Calculated properties

With Boltzmann equation in r²SCAN, with Cd's mass set to 65.4, we obtain for CdMg2Se3 [Cc] (temperature: 300, mass of: Cd, mass: 65.4) a four-phonon contribution to the total scattering rate of heat-carrying phonons at 300 K with one element's mass modified (BTE, r2SCAN) of 15.9 %, a phonon mean free path at 50% cumulative lattice thermal conductivity at 300 K (BTE, r2SCAN, one element's mass changed) of 132.7 nm, an a-axis lattice thermal conductivity κ_lat at 300 K with mass substitution on one element (r2SCAN, phonon BTE) of 8.78 W/m-K, a κ_L along b at 300 K (r2SCAN, phonon BTE, modified mass for one element) of 8.04 W/m-K and a c-axis lattice thermal conductivity at 300 K from the Boltzmann transport equation in r2SCAN with the atomic mass of one element altered of 8.52 W/m-K.

With Boltzmann equation in r²SCAN, with Se's mass set to 127.6, we obtain for Cu2Se3Si [Cc] (temperature: 300, mass of: Se, mass: 127.6) a four-phonon contribution to the total scattering rate of heat-carrying phonons at 300 K with one element's mass modified (BTE, r2SCAN) of 13.2 %, a phonon mean free path at 50% cumulative lattice thermal conductivity at 300 K (BTE, r2SCAN, one element's mass changed) of 121.1 nm, an a-axis lattice thermal conductivity κ_lat at 300 K with mass substitution on one element (r2SCAN, phonon BTE) of 3.58 W/m-K, a κ_L along b at 300 K (r2SCAN, phonon BTE, modified mass for one element) of 3.56 W/m-K and a c-axis lattice thermal conductivity at 300 K from the Boltzmann transport equation in r2SCAN with the atomic mass of one element altered of 3.82 W/m-K.

Calculations on Mg2Te3Zn [Cc] (temperature: 300, mass of: Zn, mass: 24.3) with Boltzmann equation in r²SCAN, with Zn's mass set to 24.3 yield a four-phonon contribution to the total scattering rate of heat-carrying phonons at 300 K with one element's mass modified (BTE, r2SCAN) of 17.6 %, a phonon mean free path at 50% cumulative lattice thermal conductivity at 300 K (BTE, r2SCAN, one element's mass changed) of 174.6 nm, an a-axis lattice thermal conductivity κ_lat at 300 K with mass substitution on one element (r2SCAN, phonon BTE) of 13.14 W/m-K, a κ_L along b at 300 K (r2SCAN, phonon BTE, modified mass for one element) of 11.45 W/m-K and a c-axis lattice thermal conductivity at 300 K from the Boltzmann transport equation in r2SCAN with the atomic mass of one element altered of 13.10 W/m-K.

Calculations on GeO16Sn7 [Immm] (temperature: 300, mass of: Ge, mass: 28.1) with Boltzmann equation in r²SCAN, with Ge's mass set to 28.1 yield a four-phonon contribution to the total scattering rate of heat-carrying phonons at 300 K with one element's mass modified (BTE, r2SCAN) of 3.0 %, a phonon mean free path at 50% cumulative lattice thermal conductivity at 300 K (BTE, r2SCAN, one element's mass changed) of 87.6 nm, an a-axis lattice thermal conductivity κ_lat at 300 K with mass substitution on one element (r2SCAN, phonon BTE) of 25.66 W/m-K, a κ_L along b at 300 K (r2SCAN, phonon BTE, modified mass for one element) of 23.86 W/m-K and a c-axis lattice thermal conductivity at 300 K from the Boltzmann transport equation in r2SCAN with the atomic mass of one element altered of 26.60 W/m-K.